Calculated properties

Cs3TlMn2Cl8 in P-3m1 was studied in r²SCAN+U+rVV10, where its hole effective mass mh* in the (001) plane equals 6.6 m₀ and its hole effective mass along c equals 15 m₀.
Ba3CaMo2O9 in C2 was studied in r²SCAN+U, where its hole effective mass along b equals 2.2 m₀, its hole effective mass along c equals 3.2 m₀ and its effective mass of holes in the a direction equals 11 m₀.